Calculated properties

AsMgPd<sub>2</sub> (No. 63) was studied in DFT (r2SCAN), where its E<sub>f</sub> equals -0.5 eV atom⁻¹.
Na4NiPd3O8 (C2/m) was studied in r2SCAN+U, where its E<sub>f</sub> equals -1.2 eV atom⁻¹.